Simulation summary

| formula | case | method | remark | ¹⁷O quadrupole coupling constant (C_Q) [MHz] |
|---|---|---|---|---|
| amorphous InGaZnO4 | O atom (bonded to 3 In and 1 Ga; to 2 In and 1 Ga without the defect; 3.28 Å from the defect) at interstitial H (charge -1; as a hydroxyl; nearest metals Ga at 2.4 Å, In at 2.5 Å, In at 2.7 Å, In at 2.9 Å and In at 3.1 Å) | LAK on r2SCAN geometries | such values missed their lab check; a learned potential made the glass; metals trap two of the electrons, and in HSE06 such forms are almost never as stable as charge +1; includes a lasting rearrangement of the glass | -2.30 |